Q: What does r2SCAN ΔSCF on r2SCAN+rVV10 geometries give for a surface O atom (bonded to Si, and to Mg of the adsorbate; 0.3 Å below the adsorbate-free surface's top heavy atom) beside the adsorbed product of the step O-Mg(EtCp)* + O3 → O-Mg(EtCpO3)* (earlier: Mg(EtCp)2 binds at O-H and loses EtCp as EtCpH) on α-cristobalite SiO2(101) with 4.9 single silanols per nm² (coverage 0.61 per nm²) (remark: its lab check passed, but had no case like this; the product may have lower forms)?
A: The binding energy Eb of the oxygen 1s level with respect to the vacuum level of the surface without adsorbates (calibrated to one measured line) is 535.77 eV, the O 1s binding energy shift relative to the substrate peak is -2.21 eV, the initial-state O 1s chemical shift referenced to the substrate signal is -1.87 eV and the final-state component of the O 1s CLS (referenced to the substrate line) is -0.34 eV.